Calculated properties

F⁻-induced Si–O bond scission in the SiO2 model cluster Si(OSiH3)(OH)2-OSiH3 in water, 2 further explicit waters, etchant at 1 mol/L, associative path by ωB97M-V/SMD//B3LYP-D4 (remark: this method missed its lab check) -> contribution of the gas-phase electronic energy to Δ‡G at T = 25 °C -126.4 kJ/mol, continuum solvation contribution to the Gibbs energy of activation at 25 °C 105.4 kJ/mol, ZPE correction to the activation free energy at 25 °C 13.0 kJ/mol, thermal enthalpy part of the Gibbs energy barrier at 25 °C -5.4 kJ/mol, entropic contribution (−TΔS‡) to the Gibbs free energy of activation at 25 °C 64.1 kJ/mol
aqueous cleavage of the Si-O bond of Si(OH)3-OC2H5 (a cluster model of deposited SiO2) by HF with H3O⁺, 3 further explicit waters, etchant at 1 mol/L, its parts already together, associative path by ωB97M-V/SMD//B3LYP-D4 (remark: this method missed its lab check) -> contribution of the gas-phase electronic energy to Δ‡G at T = 25 °C -70.3 kJ/mol, continuum solvation contribution to the Gibbs energy of activation at 25 °C 56.5 kJ/mol, ZPE correction to the activation free energy at 25 °C 13.9 kJ/mol, thermal enthalpy part of the Gibbs energy barrier at 25 °C -3.1 kJ/mol, entropic contribution (−TΔS‡) to the Gibbs free energy of activation at 25 °C 62.7 kJ/mol
the aqueous cleavage of the Ge-Si bond of Ge(SiH3)3-SiH3 (a cluster model of SiGe) by acid hydrolysis with H3O⁺, 3 further explicit waters, etchant at 1 mol/L, dissociative path by ωB97M-V/SMD//B3LYP-D4 (remark: this method missed its lab check; ωB97M-V's barriers for Ge and SiGe are far above those from measured etch rates) -> contribution of the gas-phase electronic energy to Δ‡G at T = 25 °C 107.2 kJ/mol, continuum solvation contribution to the Gibbs energy of activation at 25 °C 56.0 kJ/mol, ZPE correction to the activation free energy at 25 °C -4.5 kJ/mol, thermal enthalpy part of the Gibbs energy barrier at 25 °C -0.1 kJ/mol, entropic contribution (−TΔS‡) to the Gibbs free energy of activation at 25 °C 53.2 kJ/mol
Ge(SiH3)(OH)2–SiH3 + H2O (aqueous Ge–Si cleavage, SiGe cluster model), 1 further explicit water, in pure water, direct path with no adduct by ωB97M-V/SMD//B3LYP-D4 (remark: this method missed its lab check; ωB97M-V's barriers for Ge and SiGe are far above those from measured etch rates) -> contribution of the gas-phase electronic energy to Δ‡G at T = 25 °C 138.3 kJ/mol, continuum solvation contribution to the Gibbs energy of activation at 25 °C -8.7 kJ/mol, ZPE correction to the activation free energy at 25 °C 0.4 kJ/mol, thermal enthalpy part of the Gibbs energy barrier at 25 °C -1.4 kJ/mol, entropic contribution (−TΔS‡) to the Gibbs free energy of activation at 25 °C 37.7 kJ/mol
the aqueous cleavage of the Ti-N bond of Ti(OH)3-NHTi(OH)3 (a cluster model of the oxidised surface of a nitride of Ti) by HF with H3O⁺, 3 further explicit waters, etchant at 1 mol/L, its parts already together, a path on which the metal first binds the new group by ωB97M-V/SMD//B3LYP-D4 (remark: this method missed its lab check; the metal has fewer neighbors than in many solids, so may react far more easily than its film; the metal may hold too few waters; ωB97M-V's barriers on metals are below measured ones; forms with a further bridge, which can be much lower, were left out) -> contribution of the gas-phase electronic energy to Δ‡G at T = 25 °C 92.6 kJ/mol, continuum solvation contribution to the Gibbs energy of activation at 25 °C -45.6 kJ/mol, ZPE correction to the activation free energy at 25 °C -5.2 kJ/mol, thermal enthalpy part of the Gibbs energy barrier at 25 °C -4.1 kJ/mol, entropic contribution (−TΔS‡) to the Gibbs free energy of activation at 25 °C 9.2 kJ/mol
Si-C bond cleavage of the Si(OH)3-CH2F cluster by the HF2⁻ anion in aqueous solution (pristine or plasma-exposed low-k film model), 3 further explicit waters, etchant at 1 mol/L, associative path by ωB97M-V/SMD//B3LYP-D4 (remark: this method missed its lab check; B3LYP-D4 and ωB97M-V disagree, so the saddle may be misplaced) -> contribution of the gas-phase electronic energy to Δ‡G at T = 25 °C 10.1 kJ/mol, continuum solvation contribution to the Gibbs energy of activation at 25 °C 62.4 kJ/mol, ZPE correction to the activation free energy at 25 °C 4.4 kJ/mol, thermal enthalpy part of the Gibbs energy barrier at 25 °C 1.9 kJ/mol, entropic contribution (−TΔS‡) to the Gibbs free energy of activation at 25 °C 49.0 kJ/mol